Calculated properties

crystal & space group & functional & result \\
\hline
Li2PdSn & F-43m & r²SCAN+rVV10 & bulk modulus 75 GPa \\
CsHgHF6 & Cm & hybrid DFT (HSE06) & calculated band gap 2.01 eV \\